First-principles data

At the r2SCAN level, Y3O4Br in R-3m shows a formation energy of -3.6 eV/atom. According to r2SCAN, HgRuKAs in P4/nmm has a formation energy of -0.4 eV/atom.